First-principles data

Compound, Symmetry, System, Theory, Remark, Result
InGaZnO4, P2/m, "Sn on In's site next to Zn on Ga's site, Ga and Zn ordered in rows, charge 0, on the In site with 6 O at 2.17 to 2.23 Å, atom: Zn with 5 O at 1.97 to 2.29 Å, part of the defect", HSE06 ΔSCF on r2SCAN geometries, "such values missed their lab check, which had only other elements", core-level Zn 2p binding-energy shift (relative to the perfect crystal) -0.27 eV
"amorphous multicomponent oxide with In, Ga and Zn cations in a mole ratio of 1:3:6", -, "Zn atom (neighbours O at 1.90, 1.93 and 2.08 Å; H at 1.68 Å; nearest metal Ga at 3.05 Å; 1.68 Å from the defect) at an O vacancy holding one H (charge -1; as H on metal; the missing O was bonded to 2 Ga and 2 Zn; nearest metals Ga at 1.3 Å, Zn at 1.8 Å, Zn at 2.0 Å, Zn at 3.1 Å and Ga at 3.6 Å)", HSE06 ΔSCF on r2SCAN geometries, "not checked against measurements; a learned potential made the glass; metals trap two of the electrons, and in HSE06 such forms are almost never as stable as charge +1; includes a lasting rearrangement of the glass; without the cell's charged background, about 0.2 eV higher per unit of positive charge", core-level Zn 2p binding-energy shift (relative to its element's mean in the defect-free film) -0.36 eV